[PBEsol] ScPbIO6 (P312): elastic stiffness constant C13 = 55.64 GPa, elastic stiffness constant C33 = 96.75 GPa, elastic stiffness constant C44 = 37.79 GPa, Poisson's ratio (Voigt–Reuss–Hill average) = 0.322, longitudinal sound velocity vl (polycrystalline) = 4.859 km s⁻¹, polycrystalline transverse sound velocity = 2.488 km s⁻¹
[PBEsol] PdAuSn (I4mm): elastic stiffness constant C13 = 124.5 GPa, elastic stiffness constant C33 = 214.6 GPa, elastic stiffness constant C44 = 22.13 GPa, Poisson's ratio (Voigt–Reuss–Hill average) = 0.423
[PBEsol] GaTaO4 (I41md): elastic stiffness constant C13 = 159.9 GPa, elastic stiffness constant C33 = 412.4 GPa, elastic stiffness constant C44 = 99.16 GPa, Poisson's ratio (Voigt–Reuss–Hill average) = 0.304, longitudinal sound velocity vl (polycrystalline) = 6.665 km s⁻¹, polycrystalline transverse sound velocity = 3.540 km s⁻¹
[PBEsol] Zr3Fe2Ir (P4/mmm): elastic stiffness constant C13 = 139.7 GPa, elastic stiffness constant C33 = 254.8 GPa, elastic stiffness constant C44 = 46.23 GPa, maximum site-projected spin moment = 0.806 Bohr magnetons, Poisson's ratio (Voigt–Reuss–Hill average) = 0.369, longitudinal sound velocity vl (polycrystalline) = 4.930 km s⁻¹
[PBEsol] RhCo (P3m1): elastic stiffness constant C13 = 154.8 GPa, elastic stiffness constant C33 = 454.0 GPa, elastic stiffness constant C44 = 91.84 GPa, maximum site-projected spin moment = 1.888 Bohr magnetons, Poisson's ratio (Voigt–Reuss–Hill average) = 0.299
[PBEsol] BaAg2Al (R-3m): elastic stiffness constant C13 = 22.69 GPa, elastic stiffness constant C33 = 66.87 GPa, elastic stiffness constant C44 = 10.74 GPa, Poisson's ratio (Voigt–Reuss–Hill average) = 0.313, longitudinal sound velocity vl (polycrystalline) = 3.450 km s⁻¹, polycrystalline transverse sound velocity = 1.799 km s⁻¹
[PBEsol] Sr3Al2MoO9 (P-3m1): elastic stiffness constant C13 = 84.11 GPa, elastic stiffness constant C33 = 340.3 GPa, elastic stiffness constant C44 = 95.55 GPa, Poisson's ratio (Voigt–Reuss–Hill average) = 0.242
[PBEsol] TiSiC2 (P3m1): elastic stiffness constant C13 = 136.6 GPa, elastic stiffness constant C33 = 188.5 GPa, elastic stiffness constant C44 = 71.16 GPa, Poisson's ratio (Voigt–Reuss–Hill average) = 0.312, longitudinal sound velocity vl (polycrystalline) = 8.863 km s⁻¹, polycrystalline transverse sound velocity = 4.632 km s⁻¹
[PBEsol] Ba4SbBiO (I4mm): elastic stiffness constant C13 = 19.82 GPa, elastic stiffness constant C33 = 54.53 GPa, elastic stiffness constant C44 = 15.83 GPa, Poisson's ratio (Voigt–Reuss–Hill average) = 0.263, longitudinal sound velocity vl (polycrystalline) = 3.170 km s⁻¹, polycrystalline transverse sound velocity = 1.797 km s⁻¹
[r2SCAN] Nb2CrFe3 (P63/mmc) (remark: doubtful): elastic stiffness constant C13 = 82.36 GPa, elastic stiffness constant C33 = 288.4 GPa, elastic stiffness constant C44 = 82.69 GPa, maximum site-projected spin moment = 2.499 Bohr magnetons, Poisson's ratio (Voigt–Reuss–Hill average) = 0.265, longitudinal sound velocity vl (polycrystalline) = 5.801 km s⁻¹
[PBEsol] RuCo2Ni2Al5 (P4mm): elastic stiffness constant C13 = 131.5 GPa, elastic stiffness constant C33 = 308.0 GPa, elastic stiffness constant C44 = 130.0 GPa, maximum site-projected spin moment = 0.306 Bohr magnetons, Poisson's ratio (Voigt–Reuss–Hill average) = 0.266, longitudinal sound velocity vl (polycrystalline) = 7.017 km s⁻¹
[PBEsol] Fe5Co3Pt2 (P4/mmm): elastic stiffness constant C13 = 192.6 GPa, elastic stiffness constant C33 = 289.3 GPa, elastic stiffness constant C44 = 131.5 GPa, maximum site-projected spin moment = 3.006 Bohr magnetons, Poisson's ratio (Voigt–Reuss–Hill average) = 0.311, longitudinal sound velocity vl (polycrystalline) = 5.403 km s⁻¹
[PBEsol] ordered Sc0.25In0.5Al0.25N (I-4): elastic stiffness constant C13 = 131.1 GPa, elastic stiffness constant C33 = 202.1 GPa, elastic stiffness constant C44 = 84.33 GPa, Poisson's ratio (Voigt–Reuss–Hill average) = 0.331, longitudinal sound velocity vl (polycrystalline) = 6.534 km s⁻¹, polycrystalline transverse sound velocity = 3.285 km s⁻¹
[r2SCAN] Ti3IrCo2 (P-3m1): elastic stiffness constant C13 = 123.0 GPa, elastic stiffness constant C33 = 314.6 GPa, elastic stiffness constant C44 = 87.20 GPa, maximum site-projected spin moment = 1.592 Bohr magnetons, Poisson's ratio (Voigt–Reuss–Hill average) = 0.292, longitudinal sound velocity vl (polycrystalline) = 5.864 km s⁻¹
[PBEsol] Cr2InCl6 (P-31m): elastic stiffness constant C13 = 15.65 GPa, elastic stiffness constant C33 = 23.61 GPa, elastic stiffness constant C44 = 8.68 GPa, maximum site-projected spin moment = 3.150 Bohr magnetons, Poisson's ratio (Voigt–Reuss–Hill average) = 0.365, longitudinal sound velocity vl (polycrystalline) = 3.187 km s⁻¹
[PBEsol] ordered CuIn0.5Al0.5Te2 (I-4): elastic stiffness constant C13 = 44.45 GPa, elastic stiffness constant C33 = 72.80 GPa, elastic stiffness constant C44 = 31.11 GPa, Poisson's ratio (Voigt–Reuss–Hill average) = 0.314, longitudinal sound velocity vl (polycrystalline) = 3.845 km s⁻¹, polycrystalline transverse sound velocity = 2.001 km s⁻¹